Calculations on MnZn2CoSe4 (P-42m) with r²SCAN (remark: doubtful: the cells may be in different spin or electronic states, so their differences needn't come from the stated change) yield a highest zone-center phonon frequency of the computed cell of 254.9 cm⁻¹, a largest single-site spin moment (m_max) of 4.290 Bohr magnetons and a mixing energy relative to MnCo₃Se₄ and MnZn₃Se₄ in the P4̄3m structure of 39.13 meV atom⁻¹.
With WC, we obtain for Co5Pd (P-3m1) (at 10 GPa) a magnetic moment per atom of 1.42 μB per atom.
With r²SCAN, we obtain for cubic copper(I) tetracyanoborate (P4̄3m, no. 215) (-1.2% biaxial strain in the (111) plane) a softest optical mode frequency at q = 0 (negative if unstable) of 74.26 cm⁻¹, a mean electronic dielectric constant ε∞ of 3.137, a mean long-wavelength refractive index of 1.771 and an optical anisotropy Δn (ne − no) of 0.020.
With MACE-MPA-0 (machine-learned potential), we obtain for NaHSe (R-3m) a volume of 20.3 Å³ per atom.
Calculations on tetragonal SrFePtP₂ (I4̄m2, no. 119) with optB88-vdW yield a volume of 18.1 Å³ per atom.
Measurements on unstrained InS (β, orthorhombic, Pnnm) find a band gap of 2.07 eV (indirect). With HSE, we obtain for orthorhombic indium(II) sulfide (Pnnm, no. 58) (-1.5% biaxial strain in the (010) plane) (remark: doubtful: the result may owe much to the strain of another method's geometry) a calculated band gap of 2.00 eV.
Calculations on tetragonal Nb₅Cu (P4/mmm, no. 123) with TM yield a density of electronic states g(E) within roughly 0.2 eV on either side of the Fermi level of 1.040 states/eV per atom.
Calculations on MgZnSn (F-43m) with r2SCAN+SOC yield a density of electronic states g(E) within roughly 0.2 eV on either side of the Fermi level of 0.192 states/eV per atom and an average Fermi velocity of 8.687 10⁵ m/s.
Calculations on monoclinic LaGa (P2₁/m, no. 11) with LDA yield a calculated band gap of 0.00 eV.
Calculations on Ag2HgSnS3Se (Cm) (-1% uniaxial strain along [010]) with GGA-PBEsol yield a volume of 24.6 Å³ per atom.
Calculations on rhombohedral InBNP (R3m, no. 160) (at 10 GPa) with HSEsol yield a calculated band gap of 1.06 eV.
With GGA-PBEsol, we obtain for trigonal BaSrSeSO₈ (P3m1, no. 156) (+1% biaxial strain in the (10-10) plane) a softest optical mode frequency at q = 0 (negative if unstable) of -55.53 cm⁻¹, a mean electronic dielectric constant ε∞ of 2.585 and a mean long-wavelength refractive index of 1.608.
With SevenNet-0 (machine-learned potential), we obtain for ilmenite-type zinc tin trioxide (R3̄, no. 148) (remark: without LO-TO splitting) a highest phonon wavenumber at q = 0 (without LO–TO splitting) of 576 cm⁻¹.
Calculations on ZnIn3PTe4 (P1) with PET-OMat-S+D3(BJ) (machine-learned potential) yield a heat of formation of -0.29 eV/atom.
With GGA-PBEsol, we obtain for cubic Fe₃PdN (Pm3̄m, no. 221) a volume of 10.9 Å³ per atom.
Calculations on orthorhombic HfNb₂CN₂ (Immm, no. 71) (on the lattice of HfZr2CN2) with optB88-vdW yield a density of electronic states g(E) within roughly 0.2 eV on either side of the Fermi level of 0.421 states/eV per atom.
With LDA, we obtain for tetragonal aluminum orthotantalate (I4₁md, no. 109) a calculated band gap of 2.54 eV.
Calculations on TiB (Pnma) with GGA-PBEsol yield a density of electronic states g(E) within roughly 0.2 eV on either side of the Fermi level of 0.498 states/eV per atom.
Calculations on Ga3ScO6 (R-3) with MACE-MPA-0 (machine-learned potential) yield a bulk modulus of 171 GPa.
Calculations on monoclinic Ba₂Cu₂HfSeS₄ (C2/m, no. 12) with GGA-PBEsol yield a heat of formation of -1.45 eV/atom.
With HSE, we obtain for rhombohedral Ga₂N (R3̄m, no. 166) a softest optical mode frequency at q = 0 (negative if unstable) of 28.04 cm⁻¹.
With PET-OMat-S (machine-learned potential), we obtain for monoclinic discandium trisulfide (C2/m, no. 12) (-0.75% uniaxial strain along [010]) a volume of 21.5 Å³ per atom.
Calculations on hexagonal TiZn₃ (P6₃/mmc, no. 194) (on the lattice of ZrZn3) with GGA-PBEsol yield a density of electronic states g(E) within roughly 0.2 eV on either side of the Fermi level of 0.589 states/eV per atom.
Calculations on Ca3SbBr2Cl (P4/mmm) with MGGAC yield a calculated band gap of 2.48 eV.